Simulation summary

Q: What does LDA give for an InAuTe2(001) slab (space group I-42m) (13.8 Å film)?
A: The electron affinity (EA) is 4.60 eV.

In the lab, CdTe (F-43m) shows an electron affinity of 4.28 eV (p-type).
Task: estimate the v2-sregTM result for a CdTe(110) slab (space group Pnma) (7.9 Å film).
Answer: electron affinity (EA) 3.70 eV

Q: What does PBEsol give for an AlSiCN(11-20) slab (space group P3m1) (10.8 Å film)?
A: The electron affinity (EA) is 3.37 eV.

Q: What does HSE06 give for a TaYO4(100) slab (space group Pmn21) (10.6 Å film) (remark: doubtful: the cells may differ in a second way, such as a distortion that only some of them made, so their differences needn't come from the stated change)?
A: The electron affinity (EA) is 2.51 eV.

Task: estimate the rSCAN result for a TlLaSeTe(11-20) slab (space group R3m) (8.9 Å film).
Answer: electron affinity (EA) 2.84 eV

Task: estimate the r2SCAN+D3(BJ) result for a nanosheet of ordered SnS0.5Se1.5 (space group Cm) (1 layer) (remark: doubtful).
Answer: electron affinity (EA) 5.18 eV

Task: estimate the optB88-vdW result for a GeSi8C(11-20) slab (space group R3m) (3.7 Å film).
Answer: electron affinity (EA) 4.54 eV

Task: estimate the HSE06 result for a SnMg3Se4(100) slab (space group I-42m) (15.4 Å film).
Answer: electron affinity (EA) 5.38 eV

Task: estimate the TASK result for a nanosheet of RhTeCl (space group C2/m) (1 layer).
Answer: electron affinity (EA) 3.97 eV

Q: What does HSE06 give for an ordered Mg0.5Zn0.5Se(110) slab (space group Pna21) (10.7 Å film)?
A: The electron affinity (EA) is 3.38 eV.

Task: estimate the r2SCAN+D3(BJ) result for a nanosheet of VMgI4 (space group P2/m) (1 layer).
Answer: electron affinity (EA) 3.15 eV

Q: What does r2SCAN give for a GaIn2PSb2(100) slab (space group I-4m2) (8.7 Å film)?
A: The electron affinity (EA) is 3.95 eV.

Q: What does LDA give for the (010) surface of Cd2HgTe3 (space group Imm2) (6.9 Å film)?
A: The electron affinity (EA) is 4.03 eV.

Q: What does r2SCAN+D3(BJ) give for an Al2InB2As5(11-20) slab (space group R3m) (5.7 Å film)?
A: The electron affinity (EA) is 4.24 eV.

Q: What does PBEsol give for the (010) surface of Mg2AgInSe4 (space group Cm) (4.3 Å film)?
A: The electron affinity (EA) is 3.90 eV.

Task: estimate the r2SCAN+D3(BJ) result for the (110) surface of half-Heusler LiZnAs (space group F-43m) (12.5 Å film).
Answer: electron affinity (EA) 2.76 eV

Task: estimate the HSE12s result for a ZnHg2Te3(11-20) slab (space group P3m1) (4.5 Å film).
Answer: electron affinity (EA) 3.38 eV

Q: What does HSE06 give for a VRb2F2Cl4(110) slab (space group C2/m) (5.6 Å film)?
A: The electron affinity (EA) is 4.48 eV.

Q: What does r2SCAN+rVV10 give for a nanosheet of PtSSe (space group P-3m1) (1 layer) (remark: doubtful)?
A: The electron affinity (EA) is 4.16 eV.

Q: What does PBEsol give for a Cu2GeSSe2(100) slab (space group Cmc21) (17.3 Å film)?
A: The electron affinity (EA) is 4.46 eV.

Task: estimate the LDA result for a HgCaI2(11-20) slab (space group R-3m) (11.0 Å film).
Answer: electron affinity (EA) 2.85 eV

Q: What does v2-sregTM give for a HgCsBrI2(010) slab (space group P21/m) (16.8 Å film)?
A: The electron affinity (EA) is 3.71 eV.

Q: What does LDA give for a SnPb3Se4(010) slab (space group C2/m) (8.6 Å film)?
A: The electron affinity (EA) is 3.90 eV.

Task: estimate the r2SCAN+rVV10 result for a sheet of NiRe2O8 (space group P-3m1) (2 layers).
Answer: electron affinity (EA) 5.18 eV

Task: estimate the PBEsol result for an AlYMgGe2(11-20) slab (space group P3m1) (8.5 Å film).
Answer: electron affinity (EA) 3.74 eV

Q: What does r2SCAN give for the (11-20) surface of PbHfO3 (space group R-3) (8.5 Å film)?
A: The electron affinity (EA) is 2.47 eV.

Q: What does HSE06 give for a monoclinic wolframite-type WCuO4(001) slab (5.0 Å film) (remark: not the ground state)?
A: The electron affinity (EA) is 5.47 eV.

Q: What does PBEsol give for the (11-20) surface of BaNbRhO6 (space group P312) (10.5 Å film) (remark: doubtful: the cells may be in different spin or electronic states, so their differences needn't come from the stated change)?
A: The electron affinity (EA) is 5.77 eV.

Task: estimate the HSE06 result for a MgS2(001) slab (space group Pa-3) (12.1 Å film).
Answer: electron affinity (EA) 2.63 eV

Task: estimate the r2SCAN+D3(BJ) result for an Al2BaTe4(100) slab (space group P4/nbm) (4.2 Å film).
Answer: electron affinity (EA) 3.01 eV

Task: estimate the r2SCAN result for a thin film exposing the (010) face of ordered Mg0.5Cd0.5S (about 13 Å thick, with Zn for the outermost Mg).
Answer: electron affinity (EA) 4.83 eV

Task: estimate the HISS result for a perovskite CrScO3(001) slab (10.0 Å film) (remark: not the ground state).
Answer: electron affinity (EA) 2.31 eV